Computed values

Q: What does r2SCAN+rVV10 give for Ag8Ge (Cmcm)?
A: The theoretical density is 10.19 g cm⁻³, the ΔE vs. competing phases is 53 meV/atom, the energy of cohesion is 3.22 eV per atom and the density of states at the Fermi energy is 0.26 per eV per atom.

Task: estimate the GGA-PBEsol result for CoRh3Ir2P3 (Imm2).
Answer: theoretical density 11.58 g cm⁻³ and density of states at the Fermi energy 0.33 per eV per atom